First-principles data

Q: What does r²SCAN give for BaSiF (R-3m)?
A: The bulk over shear modulus is 1.73, the longitudinal sound speed is 4.73 km/s, the transverse sound speed is 2.70 km/s, the mean sound speed is 3.00 km/s, the Debye temperature is 314 K and the minimum lattice thermal conductivity is 0.70 W/(m K).

Task: estimate the r²SCAN+rVV10 result for Ba2Sr2BiSbO (I4mm).
Answer: bulk over shear modulus 1.55, longitudinal sound speed 3.65 km/s, transverse sound speed 2.15 km/s, mean sound speed 2.38 km/s, Debye temperature 221 K and minimum lattice thermal conductivity 0.43 W/(m K)

Task: estimate the r²SCAN result for ZrIrBi (F-43m).
Answer: bulk over shear modulus 2.32, longitudinal sound speed 4.34 km/s, transverse sound speed 2.27 km/s, mean sound speed 2.54 km/s, Debye temperature 268 K and minimum lattice thermal conductivity 0.62 W/(m K)

Task: estimate the r²SCAN result for NbRuRhAu (Pmmm) (remark: metallic, and in good metals electrons carry most of the heat).
Answer: bulk over shear modulus 2.05, longitudinal sound speed 5.52 km/s, transverse sound speed 3.00 km/s, mean sound speed 3.35 km/s, Debye temperature 402 K and minimum lattice thermal conductivity 1.0 W/(m K)

Q: What does r²SCAN give for Y4NiAg (F-43m) (remark: metallic, and in good metals electrons carry most of the heat)?
A: The bulk over shear modulus is 2.40, the longitudinal sound speed is 3.99 km/s, the transverse sound speed is 2.07 km/s, the mean sound speed is 2.31 km/s, the Debye temperature is 236 K and the minimum lattice thermal conductivity is 0.53 W/(m K).

Task: estimate the r²SCAN result for TiSnSe (P4/nmm) (remark: metallic, and in good metals electrons carry most of the heat).
Answer: bulk over shear modulus 2.49, longitudinal sound speed 4.61 km/s, transverse sound speed 2.36 km/s, mean sound speed 2.64 km/s, Debye temperature 288 K and minimum lattice thermal conductivity 0.70 W/(m K)

Task: estimate the r²SCAN+rVV10 result for Ba2SrCaSe4 (P2/m).
Answer: bulk over shear modulus 1.65, longitudinal sound speed 4.16 km/s, transverse sound speed 2.41 km/s, mean sound speed 2.68 km/s, Debye temperature 251 K and minimum lattice thermal conductivity 0.50 W/(m K)

Q: What does r²SCAN+rVV10 give for Pd2IrTe6 (P-31m) (remark: metallic, and in good metals electrons carry most of the heat)?
A: The bulk over shear modulus is 2.11, the longitudinal sound speed is 3.41 km/s, the transverse sound speed is 1.84 km/s, the mean sound speed is 2.05 km/s, the Debye temperature is 211 K and the minimum lattice thermal conductivity is 0.47 W/(m K).